{"compound": "Co4CdInGe4", "space_group": "C2/m", "method": "LDA", "remark": "doubtful: it includes the strain energy of another functional's geometry", "energy of mixing from Co2CdGe2 and Co2InGe2 in the P-3m1 structure [meV/atom]": -4.231}